Crystal & Symmetry & Method & Unit-cell parameter a [Å] & Cell length c [Å] \\
\hline
K3 Nb1 O9 Ta2 & P$\bar{3}$m1, No. 164 & PBE & 5.696 & 6.976 \\